Formula, Space group, Theory, Volume [Å³ per atom]
ordered Mg0.6Zn0.4O, "C2/m, No. 12", PBEsol, 9